Computed values

Formula	Space group	Case	Method	Remark	Result
H_i defect in amorphous In-W oxide, cation ratio In:W = 14:1	-	156-atom sample no. 1	r2SCAN + transition-state theory	a learned potential made the glass; not checked against measurements	kinetic isotope effect for diffusion, D_H/D_D, at 100 °C 2.8; kinetic isotope effect for diffusion, D_H/D_D, at 200 °C 2.1; kinetic isotope effect for diffusion, D_H/D_D, at 300 °C 1.8; kinetic isotope effect for diffusion, D_H/D_D, at 400 °C 1.7
amorphous La₂O₃ network	-	reaction La-O + NH3 → La-NH2 + H-O of one molecule with one La-O bond, at one 2.36 Å bond picked as typical, with the attacked La bonded to 6 O, and the leaving O to 4 La at angles of 100°, 120° and 133° to the bond	r2SCAN on r2SCAN+rVV10 geometries	not checked against measurements; a learned potential made the glass; other bonds change too; the search is unsure in glasses with a metal	energy of the pre-reaction complex relative to the gas-phase molecule and the bare glass 0.54 eV
Cu(111)/bcc Ta(110) CSL heterointerface containing Ca	-	one solute atom per 0.78 nm², matched at 14:10 surface cells, rotated by 10.2°, Ta strained by 3.1% and -2.7%	r2SCAN	not checked against measurements; an idealized interface, with no sites tried inside the Ta; the conductor would break within itself first	surface segregation energy of the solute at the Ta fracture surface relative to a substitutional site in bulk Cu (negative = favorable) -2.44 eV
reaction Ni(iPr-dad)2* → Ni(iPr-dad)* + iPr-dad* on Ni/Si-terminated NiSi(111) precovered with 3.9 CH3 per nm²	-	1.54 nm² cell, iPr-dad: 1,4-diisopropyl-1,4-diazabutadiene	r2SCAN+rVV10//rev-vdW-DF2	the same calculation in rev-vdW-DF2 missed its lab check on clean surfaces' barriers; DFT didn't follow the whole path	forward barrier E_a,fwd, referenced to the adsorbed reactant 1.48 eV; transition-state energy relative to the gas-phase reactant 0.54 eV
gas-phase ligand exchange Ga(CH3)3 + Al(N(CH3)2)3 → Ga(N(CH3)2)(CH3)2 + Al(N(CH3)2)2(CH3)	-	-	r2SCAN-D4//ωB97X-D3(BJ)	not checked against measurements	ΔH_r(T = 298 K) 10.3 kJ/mol
zinc blende aluminium arsenide	-	Al-on-As antisite defect, charge +4	r2SCAN	such values missed their lab check; one k-point can split like atoms by about 0.3 eV	ΔE_B(As 3d) relative to the perfect crystal (initial state, mean of 3 atoms 3.3 Å from the defect centre) 1.82 eV; ΔE_B(As 3d) relative to the perfect crystal (initial state, mean of 5 atoms 4.2 Å from the defect centre) 1.23 eV
W(CO)6 adsorbed on hydroxylated wurtzite ZnO(0001), with 5.6 bridging OH per nm²	-	coverage 0.92 per nm², intact	RPBE-D3//r2SCAN+rVV10	not checked against measurements; the slab has an unscreened polarization field; a bond of the surface opens	electronic adsorption energy ΔE_ads, exothermic negative -1.18 eV
hafnium(IV) silicate	No. 141	F substituting for O neighboring H in an interstitial position, charge -1, spin 1/2, about C1 symmetry, nucleus: H with 1 Si at 1.47 Å, part of the defect, 2.63 Å from the atom with the most spin	PBEsol on HSE06 geometries	this charge is never the stable one	isotropic ¹H HFCC a_iso -10.5 MHz; ¹H anisotropic hyperfine constant b (A∥ = a + 2b) 5.80 MHz; atomic spin population (Voronoi partitioning) 0.068 electrons